* Si surface vacancy on WSi₂(112) (C11b, Si-terminated), topmost atoms moved to the most favorable positions found, as-cut periodicity retained: PBEsol + transition-state theory with r²SCAN vibrations (remark: the same calculation in r2SCAN missed its lab check on pure metals' adatoms; may depend on the cell's size; this form of the face wouldn't be stable in equilibrium) log10 of the defect's own diffusion coefficient in cm²/s at 300 °C (across [11-1]) -4.6